First-principles data

1. Sc₅P₄Se (I4/m): r²SCAN elastic tensor component C16 16.9 GPa
2. CaPtIn₂ (Cmcm): r²SCAN elastic tensor component C44 35.7 GPa, elastic tensor component C55 59.2 GPa, elastic tensor component C66 28.9 GPa
3. Mg₃CuGa₃ (C2/m): r²SCAN ω_p 5.62 eV, square root of the mean-square Fermi velocity 8.43 ×10⁵ m/s, ρλ 14.3 ×10⁻¹⁶ Ω m², minimum unscreened plasma frequency 4.75 eV, plasma frequency along the direction where it is highest 6.49 eV, ρλ product along the best axis 11.2 ×10⁻¹⁶ Ω m²
4. Co₂FeRhSe₆ (R3): r²SCAN Co–Se nearest-neighbor distance 2.35 angstrom, Fe–Se nearest-neighbor distance 2.41 angstrom, Rh–Se nearest-neighbor distance 2.45 angstrom
5. Cs3Li2I5 (Imm2): r2SCAN+rVV10 shifted to the HSE06 gap RI at 589 nm (along a) 1.88, refractive index for 589 nm light polarised parallel to the b-axis 1.88, n (E ∥ c, λ = 589 nm) 1.89
6. Ti₃Ni₂Ga₃ (P6̄2m): r²SCAN Ti 3d orbital occupancy per atom 2.9, normalized first moment of the occupied Ti 3d projected density of states about E_F -2.15 eV, Ni 3d orbital occupancy per atom 8.8, normalized first moment of the occupied Ni 3d projected density of states about E_F -2.77 eV, Ga 4s orbital occupancy per atom 1.1, normalized first moment of the occupied Ga 4s projected density of states about E_F -6.98 eV
7. KSmP2S7 (P21/c): r²SCAN m*_h,∥c 2.2 m₀, hole eff. mass (b direction) 3.6 m₀, m_h* along a 15 m₀
8. EuCdB₅O₁₀ (P2₁/c): r2SCAN shifted to the HSE06 gap refractive index n (λ → ∞) 1.79, ion-clamped dielectric constant 3.21, index of refraction at 589 nm 1.87, double refraction at long wavelengths 0.028, Δn at 589 nm 0.063, ν_d 6.5
9. Pb₂InNpCl₈ (P2/m): r2SCAN+rVV10 net magnetic moment μ 0.33 μB per atom
10. La₃AuC (P2₁/m): r²SCAN g(E_F) 0.88 per eV per atom
11. TiVO₄ (Pm): r2SCAN+U elastic tensor component C11 344 GPa, elastic tensor component C12 119 GPa, elastic tensor component C13 152 GPa, elastic tensor component C22 332 GPa, elastic tensor component C23 107 GPa, elastic tensor component C33 198 GPa
12. RbScCr2O8 (P-3m1): HSE calculated minimum direct band gap 3.70 eV, calculated energy gap including spin-orbit interaction 3.69 eV
13. SnBiP₂ (R3̄m): r²SCAN visible light transmittance of a 10 nm film 7 %, width of the hyperbolic frequency range 0.00 eV, absorptive part ε_2 of the interband dielectric function averaged from 800 to 2500 nm 50
14. Ta₄W₃Fe (Pmmm): r²SCAN total DOS at the Fermi energy calculated with SOC 0.49 per eV per atom, E_coh with spin-orbit coupling 7.24 eV atom⁻¹
15. K2RaNb2O7 (I4/mmm): r²SCAN Nb–O nearest-neighbor distance 1.83 angstrom, K–O nearest-neighbor distance 2.73 angstrom, Ra–O nearest-neighbor distance 2.86 angstrom
16. Cu₆GeMoS₈ (F4̄3m): r²SCAN elastic tensor component C11 109 GPa, elastic tensor component C12 74.3 GPa, elastic tensor component C44 33.8 GPa
17. Cu₂C₅NH₄SBr (Pc): HSE calculated electronic band gap 2.62 eV
18. Mg₂AsH (P2₁/m): HSE calculated minimum direct band gap 2.67 eV, calculated energy gap including spin-orbit interaction 2.51 eV
19. MnInBr3 (Pnma): r2SCAN+U+rVV10 shear modulus 11.6 GPa, elastic modulus 29.7 GPa, negative ratio of transverse to axial strain 0.28, calculated density 4.81 g/cm^3, bulk modulus of elasticity 22.0 GPa, universal anisotropy index A^U 0.62
20. Fe₁₀OF₁₉ (Amm2): r2SCAN+U calculated electronic band gap 0.47 eV
21. BaCuZn₂ (R3m): r²SCAN real part of the relative permittivity at 633 nm -11, absorptive part ε_2 of the complex permittivity for 633 nm light 11
22. Sr₆HoSc(BO₃)₆ (R3̄): r²SCAN mean atoms-in-molecules (AIM) charge on Sr 1.66 e, mean atoms-in-molecules (AIM) charge on Ho 2.26 e, mean atoms-in-molecules (AIM) charge on Sc 2.13 e, mean atoms-in-molecules (AIM) charge on B 2.39 e, mean atoms-in-molecules (AIM) charge on O -1.59 e
23. Pt3Cu2Au (P-3m1): r²SCAN shear modulus 61.1 GPa, elastic modulus 167 GPa, negative ratio of transverse to axial strain 0.37, calculated density 17.3 g/cm^3, bulk modulus of elasticity 212 GPa, universal anisotropy index A^U 1.3
24. perovskite DyGaO₃: r²SCAN elastic tensor component C11 318 GPa, elastic tensor component C12 156 GPa, elastic tensor component C13 148 GPa, elastic tensor component C22 303 GPa, elastic tensor component C23 143 GPa, elastic tensor component C33 327 GPa